According to SCAN, CuAu-type InGaAs2 (remark: without LO-TO splitting) has a highest Γ-point phonon frequency of 247 cm⁻¹.